ZnRh4Si2 (I4/mmm) was studied in r2SCAN, where its ρ(300 K) equals 14.4 μΩ·cm.
AgMg2Sc2 (I4/mmm) was studied in PBEsol, where its ρ(300 K) equals 32.6 μΩ·cm.
Pt2ThLi2 (R-3m) was studied in r2SCAN, where its ρ(300 K) equals 20.5 μΩ·cm.
Ti2NbBi (P4/mmm) was studied in PBEsol, where its ρ(300 K) equals 29.1 μΩ·cm.
Within r2SCAN, Mo2W5Ta5 (C2/m) is found to have a ρ(300 K) of 8.2 μΩ·cm.
Sc12Ni5Al (Immm) was studied in r2SCAN, where its ρ(300 K) equals 192.7 μΩ·cm.
Within r2SCAN, Y6PtS5 (C2/m) is found to have a ρ(300 K) of 61.4 μΩ·cm.
SnLaBa (I4/mmm) was studied in r2SCAN, where its ρ(300 K) equals 168.9 μΩ·cm.
Within r2SCAN, Zr4BN (Imma) is found to have a ρ(300 K) of 32.4 μΩ·cm.
Within r2SCAN, C15 Al2Sc (Fd-3m) is found to have a ρ(300 K) of 16.2 μΩ·cm.
Within r2SCAN, Ta2ZrC3 (P-3m1) is found to have a ρ(300 K) of 20.1 μΩ·cm.
LaCaSi4 (I-4m2) was studied in r2SCAN, where its ρ(300 K) equals 28.6 μΩ·cm.
Within r2SCAN, Nb5Sb4 (I4/m) is found to have a ρ(300 K) of 53.4 μΩ·cm.
RhZr4Si (I422) was studied in PBEsol, where its ρ(300 K) equals 97.4 μΩ·cm.
Hf4CN3 (R-3m) was studied in r2SCAN, where its ρ(300 K) equals 16.1 μΩ·cm.
Ru2B3 (P6_3/mmc) was studied in PBEsol, where its ρ(300 K) equals 5.3 μΩ·cm.
Ga4CuPt (P4/mmm) was studied in r2SCAN, where its ρ(300 K) equals 10.6 μΩ·cm.
Within r2SCAN, ThYN2 (P4/mmm) is found to have a ρ(300 K) of 13.1 μΩ·cm.
Within r2SCAN, anti-Th3P4-type Nd4Sb3 is found to have a ρ(300 K) of 140.6 μΩ·cm.
Within r2SCAN, Nb3Ge2 (P4/mbm) is found to have a ρ(300 K) of 64.4 μΩ·cm.
Within r2SCAN, Ho2SCl2 (R-3m) is found to have a ρ(300 K) of 91.6 μΩ·cm.
ReTb3B7 (Cmcm) was studied in r2SCAN, where its ρ(300 K) equals 144.4 μΩ·cm.
SnAg3Mg (Cmcm) was studied in r2SCAN, where its ρ(300 K) equals 12.3 μΩ·cm.
Na2Pt3Al9 (Cmcm) was studied in r2SCAN, where its ρ(300 K) equals 29.5 μΩ·cm.
In3Te2 (R-3m) was studied in r2SCAN, where its ρ(300 K) equals 31.7 μΩ·cm.
ordered Cu2Te2.5Se0.5 (Pmmn) was studied in r2SCAN, where its ρ(300 K) equals 79.7 μΩ·cm.
Zr8O3N4 (R-3m) was studied in r2SCAN, where its ρ(300 K) equals 67.2 μΩ·cm.
Zr4CN3 (C2/m) was studied in r2SCAN, where its ρ(300 K) equals 14.4 μΩ·cm.
Within PBEsol, Ru4Ti3Si (P4/mmm) is found to have a ρ(300 K) of 14.8 μΩ·cm.
Within r2SCAN, Er3Pr2Se6 (C2/m) is found to have a ρ(300 K) of 33.8 μΩ·cm.
Hf3Sc3N5 (C2/m) was studied in r2SCAN, where its ρ(300 K) equals 23.2 μΩ·cm.
Within r2SCAN, YPd (Pnma) is found to have a ρ(300 K) of 26.8 μΩ·cm.